DFT results

formula  case  method  remark  result
amorphous Ga-Zn oxide (Ga:Zn = 2:1)  O atom (bonded to 2 Ga and 1 Zn; 1.63 Å from the defect) at an O vacancy with one H 3.4 Å away (charge +1; as H on metal; the missing O was bonded to 2 Ga and 1 Zn; the metals nearest to the vacant site are Ga at 1.7 Å, Ga at 2.0 Å, Zn at 2.1 Å, Ga at 3.3 Å and Zn at 3.4 Å)  HSE06 on r²SCAN geometries  such values missed their lab check; a learned potential made the glass  ¹⁷O QCC (C_Q) 5.85 MHz
amorphous oxide of In and Zn in the atomic ratio 1:5  O atom (bonded to 4 Zn; 3.05 Å from the defect) at an O vacancy holding one H (charge -1; as H on metal; the missing O was bonded to 1 In and 3 Zn; nearest metals Zn at 1.9 Å, Zn at 2.0 Å, Zn at 2.1 Å, In at 2.6 Å and Zn at 3.1 Å)  r2SCAN  such values missed their lab check; a learned potential made the glass; metals trap two of the electrons, and in HSE06 such forms are almost never as stable as charge +1  ¹⁷O QCC (C_Q) -1.81 MHz; EFG tensor asymmetry 0.63
In-Ga-Zn oxide (amorphous, 10:1:1 metal atomic ratio)  O atom (bonded to 4 In; 3.31 Å from the defect) at an O vacancy (charge 0; the missing O was bonded to 3 In and 1 Ga; nearest metals Ga at 1.7 Å, In at 1.9 Å, In at 2.4 Å, In at 2.9 Å and In at 3.5 Å)  r2SCAN  such values missed their lab check; a learned potential made the glass  ¹⁷O QCC (C_Q) 3.56 MHz; EFG tensor asymmetry 0.32
amorphous oxide of In and Ga in the atomic ratio 1:2  O atom (bonded to 1 In and 2 Ga; 3.84 Å from the defect) at an O vacancy holding two H (charge +2; as one H on metal and a hydroxyl; the missing O was bonded to 2 Ga; nearest metals Ga at 1.8 Å, Ga at 2.0 Å, Ga at 2.7 Å, In at 3.3 Å and In at 3.5 Å)  HSE06 on r²SCAN geometries  such values missed their lab check; a learned potential made the glass  ¹⁷O QCC (C_Q) 5.47 MHz